DFT results

Task: estimate the WC result for C1 Hf1 Nb1 Pb1 [P-3m1, no. 164].
Answer: DOS within ~0.2 eV of E<sub>F</sub> 0.407 states/eV per atom

Task: estimate the SevenNet-l3i5 (machine-learned potential) result for Ba1 Cu1 I1 O6 [P-31c, no. 163].
Answer: transverse elastic wave velocity in the polycrystal 2.588 km/s and Debye characteristic temperature from elastic data 346.8 K